With r2SCAN, we obtain for Mg2BeHg9S6Te6 (space group Cm) an energy of mixing from BeHg3S2Te2 and MgHg3S2Te2 in the R3m structure of -4.687 meV/atom.